DFT results

amorphous HfO2 with 6.7 OH per nm², surface Hf atom (bonded to 6 O, and to Br of the adsorbate; 3.1 Å below the adsorbate-free surface's top heavy atom) beside intact adsorbed HfBr4, coverage 0.84 per nm² by HSE06 ΔSCF on r²SCAN+rVV10 geometries (remark: its lab check passed, but had no case like this; one small patch, and a learned potential made the glass; its calibration, in a metal, may not carry over; less sure for a transition metal in a compound) => core-level Hf 4f7/2 binding energy (from the vacuum level of the adsorbate-free surface, calibrated to one measured line) 21.02 eV